transition-state theory on rev-vdW-DF2//r2SCAN+rVV10 run on pristine (100) surface of TiN, reaction MoO2Cl2 → MoO2Cl* + Cl* at a full inhibitor layer of pyridine (bound by pyridine → C5H4N* + ½ H2; 4.5 per nm²), 1.78 nm² periodic slab, gas held at 10 Pa (remark: not checked against measurements; from a constrained structure, not a true saddle; the adsorbed precursor is ionized, so this holds only at about one per cell; the top may be a constrained point on the way into the layer; with estimated vibrations) finished: log10 of the rate constant of the reaction from the adsorbed state in s⁻¹ (400 °C) = 4.9, log10 of the forward rate per site in s⁻¹, ignoring the reverse reaction (400 °C) = -1.6
HSE06-D3(BJ)//r2SCAN+rVV10 run on (2×1)-reconstructed Si(100) with each dimer capped by one NH2 and one H (NH2 groups all on the same side of the row), reaction N-H* + Ru(dmbd)(CO)3 → N-Ru(CO)3(dmbd·H)* (Ru(dmbd)(CO)3 = tricarbonyl(2,3-dimethylbutadiene)ruthenium), simulation cell cross-section 1.18 nm² (remark: r2SCAN+rVV10 missed its lab check on barriers; a lower path may exist) finished: activation barrier (from the adsorbed state) = 1.68 eV, transition-state energy (relative to the separated reactants) = 1.00 eV
r2SCAN+rVV10 run on a-SiO2 slab with 4.1 surface OH per nm², reaction O-H* + Cu(dmap)2 → O-Cu(dmap)* + Hdmap (Cu(dmap)2 = bis(1-dimethylamino-2-propoxo)copper), simulation cell cross-section 1.45 nm² (remark: not checked against measurements; one patch of a glass that a learned potential made; the slab has a lower form) finished: reaction energy (from the separated reactants to the adsorbed products) = -1.78 eV, reaction energy (from the separated reactants to the separated products) = -0.61 eV, desorption energy of the gaseous product = 1.17 eV
r2SCAN+rVV10 run on Ru (0001), bare, reaction Ru(tmm)(CO)3 → Ru(tmm)(CO)2* + CO* (Ru(tmm)(CO)3 = tricarbonyl(trimethylenemethane)ruthenium) at a full inhibitor layer of phenol (bound by phenol → C6H5O* + ½ H2; 2.5 per nm²), less one molecule per cell,, simulation cell cross-section 1.57 nm² (remark: not checked against measurements) finished: transition-state energy (relative to the separated reactants) = -3.75 eV, activation barrier (from the adsorbed state) = 0.25 eV, shift of the transition-state energy by the inhibitor (inhibited less uninhibited surface, each at its best site) = 0.19 eV, reaction energy (from the separated reactants to the adsorbed products) = -3.79 eV
r2SCAN+rVV10 run on hydroxylated monoclinic ZrO2(-111), with 4.5 bridging OH per nm², carrying the product of O-H* + MoOCl4 → O-MoOCl3* + HCl, reaction MoOCl3* + H2 → MoHCl3(OH)*, 1.33 nm² cell (remark: not checked against measurements) finished: activation barrier (from the adsorbed state) = 2.04 eV, transition-state energy (relative to the separated reactants) = 1.86 eV, reaction energy (from the separated reactants to the adsorbed products) = 0.67 eV
transition-state theory on optB88-vdW//r2SCAN+rVV10 run on bare WC(0001), ending in W, reaction MoCl5 → MoCl4* + Cl* at a full inhibitor layer of (dimethylamino)trimethylsilane (bound by SiMe3(NMe2) → SiC4H12N* + CH3*; 1.1 per nm²), 0.88 nm² cell, gas at 10 Pa (remark: not checked against measurements; an upper limit; with estimated vibrations) finished: log10 of the reaction probability per collision (400 °C) = 0.0
transition-state theory on optB88-vdW//r2SCAN+rVV10 run on bare W(110), reaction Hf(MeCp)2Me2 → Hf(MeCp)Me2* + MeCp* (Hf(MeCp)2Me2 = dimethylbis(methylcyclopentadienyl)hafnium) at a full inhibitor layer of bis(dimethylamino)dimethylsilane (bound by SiMe2(NMe2)2 → SiC4H12N* + C2H6N*; 1.3 per nm²), 1.48 nm² cell, gas at 10 Pa (remark: not checked against measurements; from a constrained structure, not a true saddle; the final products' energy is unknown; the inhibitors move aside, over an unknown barrier; with estimated vibrations) finished: log10 of the net rate per site in s⁻¹, ignoring competing reactions (150 °C) = -51.7, log10 of the net rate per site in s⁻¹, ignoring competing reactions (250 °C) = -42.5, log10 of the net rate per site in s⁻¹, ignoring competing reactions (350 °C) = -36.1
optB88-vdW//r2SCAN+rVV10 run on p(2×2) asymmetric-dimer structure of clean Si0.5Ge0.5(100), reaction Si3H8 → Si2H5* + SiH3*, simulation cell cross-section 1.22 nm² (remark: r2SCAN+rVV10 missed its lab check on barriers; a lower path may exist; one random arrangement of the alloy) finished: activation barrier (from the adsorbed state) = 0.74 eV, transition-state energy (relative to the separated reactants) = -0.10 eV
HSE06-D3(BJ)//r2SCAN+rVV10 run on amorphous HfO2 with 6.7 OH per nm², carrying the product of O-H* + Ru(cymene)(chd) → O-Ru(cymene)(chd·H)*, H2 adsorbed, 1.19 nm² cell (remark: not checked against measurements; one patch of a glass that a learned potential made) finished: molecular adsorption energy (negative if bound) = -0.15 eV
transition-state theory on optB88-vdW//r2SCAN+rVV10 run on β-Si3N4(0001) with 6.0 OH and 6.0 NH per nm², carrying the product of Mo(cht)(CO)3 → Mo(cht)(CO)2* + CO, H2 adsorbed, 1.50 nm² periodic slab, gas held at 10 Pa (remark: not checked against measurements; the precursor's own reaction is doubtful; the slab has a lower form) finished: log10 of the equilibrium fractional coverage by the intact molecule, ignoring reactions (250 °C) = -7.4
optB88-vdW//r2SCAN+rVV10 run on Co(0001) slab carrying a complete H adlayer in the fcc hollows, reaction MoCl5 → MoCl4* + Cl*, simulation cell cross-section 0.84 nm² (remark: r2SCAN+rVV10 missed its lab check on barriers; the saddle may be that of another motion) finished: transition-state energy (relative to the separated reactants) = 0.03 eV
transition-state theory on HSE06-D3(BJ)//r2SCAN+rVV10 run on GaN(0001) with 0.75 ML OH + 0.25 ML H2O on the surface Ga atoms, reaction O-H* + Hf(NMe2)4 → O-Hf(NMe2)3* + HNMe2 (with further changes of bonds; Hf(NMe2)4 = tetrakis(dimethylamido)hafnium), 1.05 nm² periodic slab, gas held at 10 Pa (remark: r2SCAN+rVV10 missed its lab check on sticking probabilities; a lower path may exist; a lower, reacted state exists; the polar slab has an unscreened field; the slab has a lower form) finished: Arrhenius activation energy of the reaction from the adsorbed state (250 °C) = 0.26 eV, log10 of the rate constant of the reaction from the adsorbed state in s⁻¹ (250 °C) = 10.2, log10 of the reaction probability per collision (250 °C) = -3.7
RPBE//r2SCAN+rVV10 run on Cu (111), bare, reaction C2H2N3* + H2 → triazole + H* at a full inhibitor layer of 1,2,4-triazole (bound by triazole → C2H2N3* + ½ H2; 5.4 per nm²), simulation cell cross-section 1.48 nm² (remark: r2SCAN+rVV10 missed its lab check on layers' densities and losses) finished: reaction energy (from the separated reactants to the adsorbed products) = 0.08 eV, reaction energy (from the separated reactants to the separated products) = -0.80 eV, desorption energy of the gaseous product = -0.88 eV
transition-state theory on rev-vdW-DF2//r2SCAN+rVV10 run on pristine (110) surface of RuO2, reaction Hf(NMe2)4 → Hf(NMe2)3* + NMe2* (Hf(NMe2)4 = tetrakis(dimethylamido)hafnium), 1.18 nm² periodic slab, gas held at 10 Pa (remark: this method missed its lab check on sticking probabilities; an upper limit; its electronic state is in doubt; no saddle was found; r2SCAN+rVV10's magnetism here may be an artefact) finished: log10 of the reaction probability per collision (250 °C) = 0.0
rev-vdW-DF2//r2SCAN+rVV10 run on Rh (111), bare, tricarbonyl(trimethylenemethane)ruthenium adsorbed on a full inhibitor layer of aniline (bound by aniline → C6H6N* + ½ H2; 3.0 per nm²), simulation cell cross-section 0.99 nm² (remark: not checked against measurements; its electronic state is in doubt; r2SCAN+rVV10's magnetism here may be an artefact) finished: molecular adsorption energy (negative if bound) = -0.65 eV
transition-state theory on r2SCAN+rVV10 run on bare Mo(110), MoO2Cl2 adsorbed on a full inhibitor layer of pinacolborane (bound by HBpin → BC6H12O2* + ½ H2; 2.6 per nm²), less one molecule per cell,, 1.54 nm² cell, gas at 10 Pa (remark: not checked against measurements; with estimated vibrations) finished: log10 of the equilibrium fractional coverage by the intact molecule, ignoring reactions (400 °C) = 0.0